{"formula": "Ga3InC3", "sg": "P-6m2", "case": "(11-20) facet, d_slab = 6.9 Å", "xc": "WC", "electron work function [eV]": 4.36}
{"formula": "CdCl2 (cadmium chloride)", "case": "indium-on-cadmium substitution (In_Cd) in a sheet, x_In = 25%", "xc": "GGA-PBEsol", "electron work function [eV]": 5.02}